HSE06 defect energies run on GaSe containing 10^17.5 Cd atoms/cm³, grown at 600 °C and anion richness 0 (0 = anion-poor, 1 = anion-rich) finished: acceptor level = 0.256 eV
Our DFT code (r²SCAN) run on CuInSe2:Cd (N_Cd = 10^19 cm⁻³, T_growth = 850 °C, anion share = 1, Cu share = 1) finished: acceptor level = 0.0386 eV
VASP (PBEsol with hybrid band edges) run on GaN, doped with 10^15 cm⁻³ Mg, grown at 750 °C with anion share 1 finished: acceptor level = 0.529 eV
HSE (33% exact exchange) with charged-cell correction run on crystal of GaP with zinc doping of 10^18.8 per cm³, thermally annealed at 550 °C following 1000 °C growth at anion share 0.45 under hydrogen at 10^−1 bar finished: acceptor level = 0.0474 eV